compound, space group, case, theory, result
Zr, P63/mmc, "Cu on Zr's site at the prismatic ⟨a⟩ edge dislocation, Burgers vector 1/3⟨11-20⟩, line along [0001], glide plane (1-100), one defect per 10.2 Å of line", DFT (PBEsol), "nearest-neighbor distance of Cu in the bulk 3.07 angstrom; Lowdin charge of Cu, bulk 0.56 e"
AlAs, "F-43m, No. 216", "Cu_Al at the As core of the 90° Shockley partial dislocation, Burgers vector 1/6⟨112⟩, line along ⟨110⟩, glide plane (111), core structure: glide set, with the double-period reconstruction, one defect per 16.1 Å of line", DFT (r2SCAN), "distance between Cu and its closest neighboring atom at the core, charge -2 2.37 angstrom; Löwdin charge on Cu at the dislocation core in charge state -2 0.74 e; distance of the lowest-energy site from the dislocation core centre, charge state -2 0.8 angstrom; excess Voronoi cell volume in the defect-free core at its preferred segregation site (charge state -2) 2.6 %"
ZnSe, F-43m, "interstitial Cu at the perfect screw dislocation, Burgers vector 1/2⟨110⟩, line along ⟨110⟩, lowest core structure found, one defect per 16.0 Å of line", DFT (r2SCAN), "shortest interatomic distance from Cu in the bulk crystal (charge state +1) 2.49 angstrom; Löwdin charge of Cu in the bulk, charge state +1 0.60 e"